interstitial Sn in amorphous Ta4N5 (largest-void insertion with ionic relaxation, mean of the per-site values) was studied in PBEsol on r²SCAN geometries (remark: the same calculation in r2SCAN missed its lab check; a learned potential made the glass; other atoms move most in some hops; the glass settled further at some sites; single hops understate the barrier to diffusion), where its activation energy of the lowest-barrier elementary jump equals 1.91 eV and its insertion energy at the transition state of the easiest hop, with respect to bulk Sn equals 3.41 eV.